CaYCd2 (Fm-3m); DFT-LDA; average DOS within approximately ±0.2 eV of the Fermi level: 0.616 states/eV per atom; avg. Fermi velocity v_F: 5.146 10⁵ m/s
Ag7 Pd1 (No. 225); DFT-LDA; average DOS within approximately ±0.2 eV of the Fermi level: 0.240 states/eV per atom